K$_{4}$BeP$_{2}$ (No. 166); derived from G0W0@r2SCAN; distance of the one-shot GW band gap from 2.3 eV 0.21 eV
Rb$_{2}$PtI$_{6}$ (No. 225); derived from G0W0@r2SCAN; distance of the one-shot GW band gap from 2.3 eV 0.55 eV
gamma-InSe (R3m); derived from G0W0@r2SCAN; distance of the one-shot GW band gap from 2.3 eV 0.85 eV